Simulation summary

Sr2NpZrS6 [P21/c], 237Np Mössbauer spectrum; r²SCAN+rVV10; Np isomer shift relative to NpAl2: -5 mm/s
LaCu6Ga4 [P-6m2, hexagonal]; r²SCAN; incompressibility: 110 GPa
YTeO3(NO3) [Cmce, orthorhombic]; HSE06; computed smallest direct gap: 4.21 eV; bandgap calculated with spin–orbit coupling (SOC): 4.21 eV; computed direct band gap with SOC: 4.21 eV
LiRa2AtO6 [Fm-3m, cubic]; r²SCAN; energy separation ΔE to the next valence band: 0.00 eV
LiNiCo2F8 [Cmmm, orthorhombic]; r²SCAN+U; Co–F nearest-neighbor distance: 1.92 Å; Ni–F nearest-neighbor distance: 2.00 Å; Li–F nearest-neighbor distance: 2.02 Å
Na2CuF6 [P21/c, monoclinic]; r²SCAN; electron density-of-states effective mass: 26 mₑ; N_c at room temperature: 3.3e+21 cm⁻³; energy separation to the next conduction band of the same spin: 0.55 eV; hole effective mass m_p*: 23 mₑ; density of states effective mass of holes: 15 mₑ; 300 K effective density of valence-band states N_V: 1.5e+21 cm⁻³
Ca3AgIn3Sn2 [P-62m]; r²SCAN; mean Ca Bader volume: 15.3 Å³; mean Ag Bader volume: 26.8 Å³; mean In Bader volume: 28.4 Å³; mean Sn Bader volume: 38.9 Å³
CoAuS2 [P2/c, monoclinic]; r²SCAN; elastic constant C11: 280 GPa; elastic constant C12: 85.0 GPa; elastic constant C13: 74.1 GPa; elastic constant C22: 170 GPa; elastic constant C23: 59.4 GPa; elastic constant C33: 192 GPa